Within r2SCAN+rVV10, the band of the symmetric Si-C stretch of CH3 bonded to Si (mixed with the symmetric Si-O stretch of O bonded to two Si; one mode per cell) at the reacting site before the step O-SiMe3* + AlMe3 → O-AlMe2* + SiMe4 (earlier: SiMe3(NMe2) binds at O-H and loses NMe2 as HNMe2) on hydroxylated α-cristobalite SiO₂(101) (single silanols, 4.9 OH/nm²) (1.6 nm² cell) (remark: less sure, as it couples to atoms that were held) is found to have a participation of the named motion in the band of 72 %.